First-principles data

Q: What does LAK on r²SCAN geometries give for the 12 Zn atoms in amorphous In-Zn mixed oxide with a molar In-to-Zn ratio of 5:1 (non-defective cell, melt-quench realization 1) (remark: such values missed their lab check; a learned potential made the glass)?
A: The site-averaged absolute value of C_Q for ⁶⁷Zn (all Zn sites) is 22.0 MHz, the site-averaged magnitude of the ⁶⁷Zn NMR quadrupolar coupling C_Q (8 sites with 4 O in the first coordination shell) is 22.4 MHz and the site-averaged magnitude of the ⁶⁷Zn NMR quadrupolar coupling C_Q (4 sites with 5 O in the first coordination shell) is 21.2 MHz.

Task: estimate the rev-vdW-DF2//r²SCAN+rVV10 result for the etch reaction ZnF2(s) + CO(g) → ZnF2(CO)(g) of bulk ZnF2 [P42/mnm] (remark: only r2SCAN+rVV10 has a lab check's verdict).
Answer: ΔE$_{overall}$ per atom removed 1.98 eV

Q: What does ωB97M-V/SMD//B3LYP-D4 give for the intermediate in the aqueous cleavage of the Si-Si bond of SiH-Si under the dimer of a nine-atom cage cut from Si(100) and capped with H (a cluster model of silicon) by HF2⁻ (3 further explicit waters, etchant at 1 mol/L, direct path with no adduct; at this point: with the bond broken and a new group on the center)?
A: The Wiberg index of the scissile Si–Si bond to the leaving group is 0.05, the charge of the central Si in Knizia's intrinsic atomic orbital scheme is 0.72 e, the q$_{IAO}$(leaving Si) is -0.26 e and the Si-F WBO (newly formed bond) is 0.55.

Q: What does r²SCAN (VASP) give for Re on Al's site at the coherent twin boundary on (111) in Al [Fm-3m] (remark: this method missed its lab check; the reference site may not be converged)?
A: The change in fault energy per 1% of sites, estimated for a dilute random solid solution is 10.5 mJ/m².

Q: What does transition-state theory on r²SCAN+rVV10 give for the reaction O-H* + Hf(NMe2)4 → O-Hf(NMe2)3* + HNMe2 (Hf(NMe2)4 = tetrakis(dimethylamido)hafnium) at a full inhibitor layer of 1,2,4-triazole (bound by triazole + OH* → C2H2N3* + H2O; 4.2 per nm²), less one molecule per cell, on a-HfO$_2$ (6.7 OH/nm²) (1.19 nm² slab cell, gas phase at 10 Pa) (remark: not checked against measurements; from a constrained structure, not a true saddle; one patch of a glass that a learned potential made; the top may be a constrained point on the way into the layer; with estimated vibrations)?
A: The log10(net TOF / s⁻¹) at 150 °C, without competing reactions is -1.6, the log10(net TOF / s⁻¹) at 250 °C, without competing reactions is -2.8 and the log10(net TOF / s⁻¹) at 350 °C, without competing reactions is -3.6.

Task: estimate the r²SCAN with half a core hole result for an O atom (neighbours Ga at 1.87 Å (which has 4 O), Zn at 2.00 Å (4 O), In at 2.15 Å (5 O), In at 2.43 Å (6 O)) in In-Ga-Zn oxide (amorphous, 5:1:3 metal atomic ratio) (quenched structure 2, no defects, broadening of 1 eV, energy axis shifted so the ZnO peak matches experiment) (remark: not checked against measurements; a learned potential made the glass).
Answer: O K-edge σ$_{abs}$ at peak 1 of 3 1.26 Mb, σ$_{abs}$ at O K-edge peak 2 of 3 1.35 Mb and O K-edge NEXAFS cross section at the 3rd of 3 maxima 0.80 Mb

Q: What does r²SCAN on HSE06 geometries give for Al on N's site in wurtzite AlN [P63mc] (charge +1, spin 3/2, about C3v symmetry, nucleus: Al with 4 N at 1.87 to 1.90 Å, 4.91 Å from the atom with the most spin, mean of 6 alike) (remark: the sign means little, as η is near 1)?
A: The ²⁷Al nuclear quadrupole coupling constant (NQCC) is -2.55 MHz.

Task: estimate the DFT-LDA result for tetragonal (P42/nmc) HfO$_2$ with Si on 6.25% of the cation sites, the dopants occupying adjacent cation planes in turn, normal to the b axis of the polar phase (σ = 0, Hf$_{30}$Si$_2$O$_{64}$ supercell) (remark: the same calculation in r2SCAN+rVV10 missed its lab check).
Answer: ΔE relative to the polar Pca2_1 phase -39.5 meV per formula unit

Q: What does B2GP-PLYP-D3(BJ)//ωB97X-D3(BJ) give for the process e⁻ + Re(OH)$_3$ → Re(OH)$_2$⁻ + OH (DEA, gas phase) (remark: not checked against measurements)?
A: The thermochemical onset at 0 K is 3.24 eV.

Q: What does r²SCAN+rVV10 give for a neutral Ge atom on Si's site in clean Si(001)-(2×1) surface, ε$_{xx}$ = ε$_{yy}$ = +1.5% (A = 2.44 nm² per surface cell) (remark: this method missed its lab check)?
A: The energy of the atom in the outermost layer relative to the ninth layer is -0.32 eV, the second-layer (first subsurface layer) segregation energy, referenced to the ninth layer, negative if favourable is -0.01 eV, the E$_{seg}$, 9th → 3rd layer, between dimer rows (negative if favorable) is -0.05 eV, the third-layer segregation energy under a dimer row, referenced to the ninth layer, negative if favourable is 0.04 eV, the segregation energy from layer 9 to layer 4 (between dimer rows), negative if favorable is -0.04 eV and the segregation energy to the 4th atomic layer from the 9th, under a dimer row (negative = energetically favored) is 0.02 eV.

Task: estimate the rev-vdW-DF2 result for a cyclo[CCH$_2$CH$_2$CHCHCH$_2$CH$_2$CH] adsorbate on IrSi(011) with Si termination (axes b < a < c).
Answer: net charge of the adsorbed species by Bader analysis -1.18 e, work function change upon adsorption at one adsorbate per 1.57 nm² -0.71 eV and highest harmonic wavenumber of the adsorbate 2990 cm^-1

Task: estimate the scalar-relativistic PBE0 result for a free pair of neutral zirconium and cadmium atoms (lowest potential curve found, separated-atom asymptote set to zero) (remark: not checked against measurements).
Answer: interaction potential at an internuclear distance of 1.3 Å 61.49 eV, interaction potential at an internuclear distance of 1.4 Å 41.83 eV, interaction potential at an internuclear distance of 1.5 Å 28.78 eV, interaction potential at an internuclear distance of 1.6 Å 19.93 eV, interaction potential at an internuclear distance of 1.8 Å 9.431 eV and interaction potential at an internuclear distance of 2 Å 4.264 eV